First-principles data

1. YTi6Sn4 in R-3m: PET-OMat-S (machine-learned potential) (remark: without LO-TO splitting) highest optical phonon frequency at Γ 244 1/cm